Computed values

Crystal, Space group, Case, Functional, Remark, Relaxed work of separation (both faces together) [J/m²]
cubic rhodium, Fm-3m, "(111) cleavage through a layer of substitutional Mn on Rh sites, 1 Mn per 4 primitive in-plane unit cells (planar density 4.0 × 10¹⁴ cm⁻²), electrically neutral cell, fracture plane between layers initially 2.19 Å apart", RPBE on rescaled r2SCAN geometries, not checked against measurements, 3.62